Simulation summary

AlKSiO4 [I-4] by HSE06 → lattice constant a 5.339 Å, c-axis length 7.618 Å
cesium magnesium zinc arsenide (CsMg2Zn2As3) [Pmmm], Li-on-Zn substitution, substitution level 1/8 by r2SCAN → substitution energy -0.08 eV
SnGe7Se7Te [Pmm2], neutral Se vacancy (site 3 of 5), 32-atom cell by PBEsol → net magnetic moment of the simulation cell (spin only) 0.057 Bohr magnetons, maximum local spin moment 0.005 Bohr magnetons
K2Mg2AsBi [P4mm], Cu-on-Mg substitution, substitution level 1/8 by HSE06 (remark: doubtful: it includes the strain energy of another functional's geometry) → substitution energy 1.72 eV
Hf2Cu2In2SeS5 [Pm] by PBEsol (remark: doubtful: the gap is so narrow that the bands may be inverted) → hole effective mass m_h* harmonically averaged over directions 0.368 m_e
MoZrCN [P3], neutral Mo on the Zr site (3-fold site), 36 atoms per supercell, pure elements as reference by PBEsol → energy of formation 0.85 eV
thallium mercury niobium sulfide (Tl5HgNb2S8) [C2], closely spaced dopants by PBEsol → theoretical max. energy gap near E_F 1.351 eV, theoretical energy of the lowest unoccupied state relative to the highest occupied state 1.351 eV
SrNiSi3 [I4mm], (100) surface, 10.4 Å film by PBEsol → surface energy σ 1.09 J m⁻²
Sr-Mg-Zn compound SrMg6Zn4 [P-6m2], neutral Zn vacancy defect (9-fold site), 33-atom host supercell by r2SCAN → average DOS within approximately ±0.4 eV of the Fermi level 0.370 states/eV per atom
zirconium iridium nickel silicide (Zr2IrNi3Si4) [P-4m2], Ta-on-Zr substitution, substitution level 1/8 by r2SCAN+SOC → average DOS within approximately ±0.4 eV of the Fermi level 0.352 states/eV per atom
rocksalt cobalt monoxide [Fm-3m] by AM05 → magnetic moment per atom 1.43 Bohr magnetons per atom
Mn-Au compound MnAu3, (100) thin film, t ≈ 8 Å, outermost Au atoms replaced with Cu by WC → magnetic moment per atom 1.07 Bohr magnetons per atom